* tetragonal FeCo2Pd (P4/mmm): PET-OMat-S (machine-learned potential) stiffness matrix element C44 115.3 GPa, VRH Poisson's ratio 0.303, polycrystalline longitudinal sound velocity 5.371 km s⁻¹, polycrystalline transverse sound velocity 2.856 km s⁻¹, θ_D from the mean sound velocity 411.1 K
* LiI (Fm-3m): GGA-PBEsol ε(0) 13.7; vs experiment: static permittivity = 16.85
* Fe2PCl, nanosheet: GGA-PBEsol mean density of states in a window of roughly ±0.2 eV centred on E_F 0.761 states/eV per atom, spin polarization near the Fermi level -10.87 %, largest atomic spin magnetic moment 2.055 Bohr magnetons
* rhombohedral GaCdInO4 (R3m): GGA-PBEsol lowest q = 0 optical phonon frequency ν_opt (minus sign if imaginary) 64.56 cm-1
* trigonal Y2ZnSe4 (P3m1), external pressure of 1.5 GPa: HSE06@PBE calculated band gap E_g 1.23 eV
* trigonal ordered InSe0.5S0.5 (P3m1): HSE06@PBE calculated minimum vertical band gap 1.262 eV
* monoclinic TaSbSe5 (Pm): DFT-LDA volume 30.2 Å³ per atom
* rhombohedral AuBiAsBr (R3m), uniaxial strain ∥ [1-100]: -1.6%: PBE+D3(BJ) calculated band gap E_g 0.00 eV